Calculated properties

Calculations on the reaction Ni(tmeda)Cl2* → Ni(CH3N(CH3)CH2CHN(CH3)CH3)Cl2* + H* on Al/Ni-terminated NiAl(110) precovered with 11.0 H per nm² (1.64 nm² cell, tmeda: tetramethylethylenediamine) with rev-vdW-DF2 (remark: the surface itself rearranges) yield a C-H distance in the transition state (breaking bond) of 1.93 Å, a magnitude of the transition state's imaginary frequency (rigid slab) of 778 cm-1, a net Bader charge on the adsorbate in the transition state of -0.84 e and a zero-point correction to the forward barrier of -0.24 eV.

Calculations on the reaction Mo((CH3)3CN)2(N(CH3)2)2* → Mo((CH3)3CN)2(CH3NCH2)(N(CH3)2)* + H* on Mo(321) precovered with 7.8 H per nm² (simulation cell of 1.67 nm² in the surface plane) with rev-vdW-DF2 yield a C-H distance in the transition state (breaking bond) of 1.62 Å, a magnitude of the transition state's imaginary frequency (rigid slab) of 913 cm-1, a net Bader charge on the adsorbate in the transition state of -1.71 e and a zero-point correction to the forward barrier of -0.18 eV.